Calculations on an F atom (in F5W; bonded to W; F-W 1.85 Å; one of 4 alike) of the adsorbed product of the step O-H* + WF6 → O-WF5* + HF on GaAs(110) surface with every topmost Ga capped by one OH and every topmost As by one H (coverage 0.74 per nm²) with PBEsol ΔSCF on r2SCAN+rVV10 geometries (remark: not checked against measurements; the surface is metastable, as it has a lower form; the product may have lower forms; less sure, as electrons probably drifted into a level that the hole pulls down) yield a chemical shift ΔEb of the fluorine 1s binding energy relative to fluorine bonded to tungsten in WF6 vapour of -2.98 eV.
Calculations on an F atom (bonded to Nb; F-Nb 1.84 Å) of intact adsorbed NbF5 on bare Cu(111) (coverage 1.14 per nm²) with r2SCAN ΔSCF on r2SCAN+rVV10 geometries (remark: not checked against measurements; a charge-transfer final state, so the main line may lie higher) yield a ΔEB(F 1s) + Φ(adsorbate-free surface), relative to the average over 5 F bonded to Nb in gaseous NbF5 of -2.64 eV and a final-state (screening) part of the F 1s shift (relative to F bonded to Nb in gaseous NbF5, a mean over 5 such atoms, after adding the adsorbate-free surface's work function) of -2.73 eV.
Calculations on an F atom (bonded to Hf of the surface) of intact adsorbed ClF3 on F-terminated m-HfO2(-111) (18.3 F nm⁻²) (coverage 0.76 per nm²) with HSE06 ΔSCF on r2SCAN+rVV10 geometries (remark: not checked against measurements; the surface is metastable, as it has a lower form; partly dissociated, with a bond stretched by over 18%; a bond of the surface opens) yield a F 1s core-level shift relative to F bonded to Cl in gas-phase ClF3 (heavy-atom neighbor at 1.71 Å) of -0.62 eV.
Calculations on the F_O-La_Zr associate in ordered Hf0.5Zr0.5O2 in Pc (polar orthorhombic phase, Hf and Zr in alternate (001) planes, charge 0, on the O site with 2 Zr at 2.04 to 2.16 Å and 1 Hf at 2.13 Å, atom: F with 1 Hf at 2.11 Å, 1 Zr at 2.21 Å, 1 La at 2.27 Å and 4 O at 2.33 to 2.70 Å, part of the defect) with r2SCAN ΔSCF (remark: such values missed their lab check, which had only other elements) yield a F 1s core-level binding energy shift relative to substitutional F on the O site in charge state +1 of -0.06 eV, a F 1s initial-state CLS vs. F_O (q = +1) of -0.12 eV and a final-state contribution to the F 1s core-level shift relative to F on the O site in charge state +1 of 0.06 eV.
With r2SCAN ΔSCF on r2SCAN+rVV10 geometries, we obtain for an F atom (bonded to Ta of the surface; one of 2 alike) of reacted CF2 (split into C (on N and Ta) and 2 × F (on Ta)) on clean cubic TaN(100) in a distorted geometry (coverage 0.65 per nm²) (remark: not checked against measurements; the thin slab distorts; the surface is metastable, as it has a lower form; the slab is probably too thin, so it may be 0.4 eV off; other products may be lower) a F 1s binding energy shift relative to F bonded to C in gas-phase CF2 (work function of the adsorbate-free surface added) of -7.94 eV, a F 1s BE shift, initial-state part (adsorbate-free surface WF added, reference: F bonded to C in gas-phase CF2) of -4.21 eV and a F 1s BE shift due to final-state effects, referenced to F bound to C in CF2 vapor (WF of the adsorbate-free surface added to the BE) of -3.73 eV.
With PBEsol ΔSCF on r2SCAN+rVV10 geometries, we obtain for an F atom (in C2F3O2; bonded to C; one of 3 alike) of reacted CF3COOH (split into C2F3O2 (on Cu) and H (on O)) on bare Cu2O(111) (coverage 0.81 per nm²) (remark: not checked against measurements; another termination may be more stable; the surface is metastable, as it has a lower form; includes a rearrangement of the slab; other products may be lower; less sure, as electrons probably drifted into a level that the hole pulls down) a chemical shift ΔEb of the fluorine 1s binding energy relative to fluorine bonded to carbon in CF3COOH vapour of -1.72 eV.
With HSE06 ΔSCF on r2SCAN geometries, we obtain for the Ca_Al-F_O associate in corundum (aluminium oxide) (charge 0, atom: F with 3 Al at 1.83 to 2.17 Å, 1 Ca at 2.09 Å and 1 O at 2.34 Å, part of the defect) (remark: such values missed their lab check, which had only other elements) a F 1s core-level binding energy shift relative to substitutional F on the O site in charge state +1 of -0.32 eV.
With PBEsol ΔSCF on r2SCAN+rVV10 geometries, we obtain for an F atom (bonded to C; one of 6 alike) of intact adsorbed hexafluorobutadiene on pristine (010) facet of Pnma NiSi (smallest lattice constant b) (coverage 0.89 per nm²) (remark: not checked against measurements; the thin slab distorts; the surface is metastable, as it has a lower form; at best metastable, as a reacted form is lower) a ΔEB(F 1s) + Φ(adsorbate-free surface), relative to the average over 6 F bonded to C in gaseous C4F6 of -3.50 eV.
With HSE06 ΔSCF on r2SCAN+rVV10 geometries, we obtain for an F atom (in F5Ta; bonded to Ta; F-Ta 1.83 Å) of reacted TaF5 (turned into ClF5Ta (with Cl from the slab, on Si)) on Si(100)-(2×1):Cl with Cl–Si–Si–Cl dimers (coverage 0.85 per nm²) (remark: not checked against measurements; other products may be lower) a F 1s binding energy shift with respect to the mean F bonded to Ta in the free TaF5 molecule (5 atoms) of -1.21 eV.
With PBEsol ΔSCF on r2SCAN geometries, we obtain for the F_Te-V_Cd associate in cadmium telluride (charge -1, atom: F with 2 Cd at 2.21 to 2.22 Å, part of the defect) (remark: such values missed their lab check, which had only other elements) a F 1s core-level binding energy shift relative to substitutional F on the Te site in charge state +1 of -0.48 eV.
Calculations on an F atom (in C5H2F6O2; bonded to C; one of 6 alike) of reacted hexafluoroacetylacetone (enol) (inserted into a surface Ge-Si bond) on Si0.5Ge0.5(100) surface with OH bound to the Si atom and H to the Ge atom of each dimer, on alternating sides of the row (coverage 0.82 per nm²) with HSE06 ΔSCF on r2SCAN+rVV10 geometries (remark: not checked against measurements; one random arrangement of the alloy; other products may be lower) yield a core-level F 1s binding-energy shift relative to F bonded to C in gaseous Hhfac, a mean over 6 such atoms of -2.12 eV.
With r2SCAN ΔSCF on r2SCAN+rVV10 geometries, we obtain for an F atom (in F5Mo; bonded to Mo, and to In of the surface; F-Mo 2.07 Å, F-surface In 2.17 Å) of reacted MoF6 (split into F5MoO (with O from the slab, on In) and F (on In)) on bare (111) surface of cubic bixbyite In2O3 (coverage 0.56 per nm²) (remark: not checked against measurements; other products may be lower) a chemical shift ΔEb of the fluorine 1s binding energy relative to fluorine bonded to molybdenum in MoF6 vapour of -2.97 eV, a F 1s binding-energy shift excluding final-state relaxation, relative to F bound to Mo in gaseous MoF6 of -2.07 eV and a final-state relaxation contribution to the F 1s chemical shift from fluorine bonded to molybdenum in the free MoF6 molecule of -0.90 eV.
With PBEsol ΔSCF on r2SCAN+rVV10 geometries, we obtain for an F atom (in F5W; bonded to W; F-W 1.89 Å) of the adsorbed product of the step WF6 → WF5* + F* on InAs(110) (clean surface) (coverage 0.64 per nm²) (remark: not checked against measurements; the product may have lower forms; less sure, as electrons probably drifted into a level that the hole pulls down) a chemical shift ΔEb of the fluorine 1s binding energy relative to fluorine bonded to tungsten in WF6 vapour of -4.28 eV.
With RPBE ΔSCF on r2SCAN+rVV10 geometries, we obtain for an F atom (bonded to C; one of 3 alike) of intact adsorbed hexafluorobutadiene on p(2×1)-O/Mo(110) (0.5 ML, threefold hollow) (coverage 0.89 per nm²) (remark: not checked against measurements; a bond of the surface opens) a ΔEB(F 1s) + Φ(adsorbate-free surface), relative to the average over 3 F bonded to C in gaseous C4F6 of -3.03 eV.
Calculations on an F atom (bonded to Hf; accepting an H bond from N; one of 4 alike) of intact adsorbed HfF4 on NH-terminated TiN(111) (1 ML of NH on the sites of the next N layer) (coverage 1.08 per nm²) with PBEsol ΔSCF on r2SCAN+rVV10 geometries (remark: not checked against measurements; an idealized termination) yield a F 1s binding energy shift relative to F bonded to Hf in gas-phase HfF4 (work function of the adsorbate-free surface added) of -6.36 eV.
With HSE06 ΔSCF on r2SCAN+rVV10 geometries, we obtain for an F atom (in F5W; bonded to W) of the adsorbed product of the step O-H* + WF6 → O-WF5* + HF on OH-covered β-Ga2O3(010) (terminal hydroxyl density 5.8 nm⁻², bridging hydroxyl density 5.8 nm⁻²) (coverage 0.73 per nm²) (remark: not checked against measurements; the product may have lower forms; less sure, as electrons probably drifted into a level that the hole pulls down) a chemical shift ΔEb of the fluorine 1s binding energy relative to fluorine bonded to tungsten in WF6 vapour of -3.31 eV.